detailed balance with unit sticking on rev-vdW-DF2 gives AlH2(CH3) adsorbed on Al-terminated Ni2Al3(10-11) (remark: this method missed its lab check on binding energies) a log10 of the thermal desorption rate constant k<sub>des</sub> in s⁻¹ at 200 °C of -6.7, a log10 of the thermal desorption rate constant k<sub>des</sub> in s⁻¹ at 300 °C of -2.6 and a log10 of the thermal desorption rate constant k<sub>des</sub> in s⁻¹ at 400 °C of 0.2.